adsorbed P2 on Mo(110)
functional: rev-vdW-DF2
remark: some starts fell apart, so it may be short-lived
minimum adsorbate–surface P–Mo distance: 2.42 Å
d_P–P of the adsorbed species: 2.25 Å

TiN (Fm-3m), free-standing 0.64 nm thick (100) film, 3 atomic layers, 300 K, current along [001]
functional: PBEsol on rescaled r²SCAN geometries
remark: not checked against measurements
ballistic-limit G/W: 8.83 G₀/nm
ballistic conductance normalised to cross-sectional area: 1.08 ×10¹⁵ S/m²
ballistic conductance per unit area relative to bulk: 0.957
conductivity ratio σ/σ_bulk assuming equal, constant relaxation times: 0.913

bare (111) face of copper, reaction [C4H9O3P]H* + RuCp2 → [C4H9O3P]Ru(C5H5)* + CpH (RuCp2 = bis(cyclopentadienyl)ruthenium) at a full inhibitor layer of butylphosphonic acid (bound by BuPO3H2 → PC4H10O3* + ½ H2; 5.4 per nm²), less one molecule per cell,, 1.48 nm² supercell
functional: r²SCAN+rVV10
remark: not checked against measurements; the reference layer relaxed to a lower form
reaction energy from the separated reactants to the adsorbed products: 1.79 eV
reaction energy between isolated reactants and isolated products: 3.34 eV

ion-pair dissociation of gaseous B(NH₂) into B⁺ and NH₂⁻ by electron impact
functional: PBE0-D3(BJ)//ωB97X-D3(BJ)
remark: not checked against measurements
thermochemical threshold E_th(0 K): 13.64 eV